DFT results

ωB97M-V//ωB97X-D3(BJ) gives the unimolecular decomposition of MoCl₅(OH)(g) to MoCl₄(OH)(g) and Cl(g) (remark: not checked against measurements; far from the other functionals) a BDE(0 K) of 0.98 eV.
PBE0-D3(BJ)//ωB97X-D3(BJ) gives the gas-phase dissociation SiMe(OSiH3) → SiMe + SiH3O (remark: not checked against measurements) a BDE(0 K) of 5.17 eV.
r2SCAN-D4//ωB97X-D3(BJ) predicts that the unimolecular decomposition of CoCl₂(g) to CoCl(g) and Cl(g) (remark: not checked against measurements) has a BDE(0 K) of 4.34 eV.
ωB97M-V//ωB97X-D3(BJ) predicts that the gas-phase dissociation NiCl2(NCMe) → NiCl(NCMe) + Cl (NCMe: acetonitrile) (remark: not checked against measurements) has a BDE(0 K) of 2.95 eV.
PBE0-D3(BJ)//ωB97X-D3(BJ) gives the gas-phase dissociation ZnCl(StBu) → Zn(StBu) + Cl (remark: not checked against measurements) a BDE(0 K) of 4.44 eV.
CCSD(T)//ωB97X-D3(BJ) gives the gas-phase dissociation SiH3(NHtBu) → SiH2(NHtBu) + H (remark: not checked against measurements) a BDE(0 K) of 3.83 eV.
ωB97M-V//ωB97X-D3(BJ) gives the gas-phase dissociation ZnMe(vinyl) → ZnMe + C2H3 (remark: not checked against measurements) a BDE(0 K) of 3.50 eV.
ωB97M-V//ωB97X-D3(BJ) gives the gas-phase dissociation W(vinyl)F5 → W(vinyl)F4 + F (remark: not checked against measurements) a BDE(0 K) of 4.06 eV.
ωB97M-V//ωB97X-D3(BJ) gives the gas-phase dissociation GeMe2Cl2 → GeMe2Cl + Cl (remark: not checked against measurements) a BDE(0 K) of 4.28 eV.
r2SCAN-D4//ωB97X-D3(BJ) predicts that the reaction Te(CF₃)(g) → Te(g) + CF₃(g) (remark: not checked against measurements) has a BDE(0 K) of 2.07 eV.
ωB97M-V//ωB97X-D3(BJ) predicts that the gas-phase dissociation WOF4 → WOF3 + F (remark: not checked against measurements) has a BDE(0 K) of 5.47 eV.
CCSD(T)//ωB97X-D3(BJ) gives the unimolecular decomposition of TiOF₂(g) to TiF₂(g) and O(g) (remark: not checked against measurements; some of this molecule's thresholds have a large triples correction) a BDE(0 K) of 7.01 eV.
PBE0-D3(BJ)//ωB97X-D3(BJ) predicts that the gas-phase dissociation ReO3H → ReO2H + O (remark: not checked against measurements; a ground state's spin is unsure) has a BDE(0 K) of 6.56 eV.
CCSD(T)//ωB97X-D3(BJ) gives the unimolecular decomposition of VOCl₂(g) to VOCl(g) and Cl(g) (remark: not checked against measurements; some of this molecule's thresholds have a large triples correction) a BDE(0 K) of 4.25 eV.
PBE0-D3(BJ)//ωB97X-D3(BJ) predicts that the unimolecular decomposition of TiCl(NH₂)(g) to Ti(NH₂)(g) and Cl(g) (remark: not checked against measurements) has a BDE(0 K) of 4.99 eV.
CCSD(T)//ωB97X-D3(BJ) predicts that the unimolecular decomposition of RuH(CO)₃(g) to Ru(CO)₃(g) and H(g) (remark: not checked against measurements) has a BDE(0 K) of 2.54 eV.
CCSD(T)//ωB97X-D3(BJ) predicts that the unimolecular decomposition of GeCl₂(NH₂)₂(g) to GeCl(NH₂)₂(g) and Cl(g) (remark: not checked against measurements) has a BDE(0 K) of 4.16 eV.
B2GP-PLYP-D3(BJ)//ωB97X-D3(BJ) gives the unimolecular decomposition of TaH₂F₂(g) to TaHF₂(g) and H(g) (remark: not checked against measurements; a ground state's spin is unsure) a BDE(0 K) of 2.99 eV.
B2GP-PLYP-D3(BJ)//ωB97X-D3(BJ) gives the gas-phase dissociation Ni(C2H4)(CO) → Ni(CO) + C2H4 (remark: not checked against measurements) a BDE(0 K) of 1.80 eV.
PBE0-D3(BJ)//ωB97X-D3(BJ) gives the gas-phase dissociation ZnEt(NEt2) → ZnEt + NEt2 (remark: not checked against measurements) a BDE(0 K) of 2.85 eV.
B2GP-PLYP-D3(BJ)//ωB97X-D3(BJ) gives the reaction W(CO)₂(NH₃)(g) → W(CO)₂(g) + NH₃(g) (remark: not checked against measurements) a BDE(0 K) of 1.55 eV.
CCSD(T)//ωB97X-D3(BJ) predicts that the reaction Ga(NH₂)₂(g) → Ga(NH₂)(g) + NH₂(g) (remark: not checked against measurements) has a BDE(0 K) of 1.62 eV.
r2SCAN-D4//ωB97X-D3(BJ) gives the unimolecular decomposition of RuCl₂Br(g) to RuClBr(g) and Cl(g) (remark: not checked against measurements) a BDE(0 K) of 2.87 eV.
CCSD(T)//ωB97X-D3(BJ) predicts that the gas-phase dissociation Hf(NH2) → Hf + NH2 (remark: not checked against measurements; an atom's spin-orbit lowering may be too small) has a BDE(0 K) of 4.45 eV.
r2SCAN-D4//ωB97X-D3(BJ) gives the unimolecular decomposition of HfO(OH)₂(g) to Hf(OH)₂(g) and O(g) (remark: not checked against measurements) a BDE(0 K) of 7.42 eV.
r2SCAN-D4//ωB97X-D3(BJ) predicts that the gas-phase dissociation WOCl4(OMe2) → WOCl3(OMe2) + Cl (remark: not checked against measurements) has a BDE(0 K) of 2.85 eV.
PBE0-D3(BJ)//ωB97X-D3(BJ) gives the gas-phase dissociation ZrF4(AsH3) → ZrF4 + AsH3 (remark: not checked against measurements) a BDE(0 K) of 0.28 eV.
B2GP-PLYP-D3(BJ)//ωB97X-D3(BJ) predicts that the gas-phase dissociation CF2=CH → CF2 + CH (parent molecule: 2,2-difluorovinyl radical) (remark: not checked against measurements) has a BDE(0 K) of 4.94 eV.
ωB97M-V//ωB97X-D3(BJ) predicts that the unimolecular decomposition of ReO(OH)(g) to Re(OH)(g) and O(g) (remark: not checked against measurements) has a BDE(0 K) of 6.54 eV.
CCSD(T)//ωB97X-D3(BJ) gives the unimolecular decomposition of GeH(NH₂)(g) to Ge(NH₂)(g) and H(g) (remark: not checked against measurements) a BDE(0 K) of 2.95 eV.
ωB97M-V//ωB97X-D3(BJ) gives the gas-phase dissociation SbH2Me → SbH2 + CH3 (remark: not checked against measurements) a BDE(0 K) of 2.38 eV.
r2SCAN-D4//ωB97X-D3(BJ) predicts that the gas-phase dissociation MoFCl2 → MoCl2 + F (remark: not checked against measurements) has a BDE(0 K) of 5.29 eV.